Simulation summary

r2SCAN predicts that rhombohedral Li6Mn2ON2S (space group R3m) has a ΔHf of -1.1 eV/atom.
r2SCAN predicts that Fe2BeSi (space group I4/mmm) has a net magnetization of 0.0 Bohr magnetons per atom.
r2SCAN gives ZrNbFe3Ga (space group P-3m1) a V/N of 15 Å3/atom.
r2SCAN predicts that rhombohedral TlZn2AuO4 (space group R-3m) has a compression modulus of 133 GPa.
r2SCAN predicts that Sr3Cd2Pb2 (space group Immm) has a calculated density of 6.30 g/cc, an E_hull (compound itself excluded from the hull) of 31 meV/atom, a cohesive energy of 2.43 eV/atom and a D(EF) of 0.38 per eV per atom.
r2SCAN gives triclinic Na4WO5 (space group P-1) a V/N of 12 Å3/atom.
r2SCAN+rVV10 predicts that tetragonal BaBiS2F (space group P4/nmm) has a calculated density of 5.83 g/cc, an E_hull (compound itself excluded from the hull) of 26 meV/atom and a cohesive energy of 4.36 eV/atom.
r2SCANh predicts that orthorhombic SrCaHf2Ta4O12 (space group Pmmm) has a V/N of 13 Å3/atom.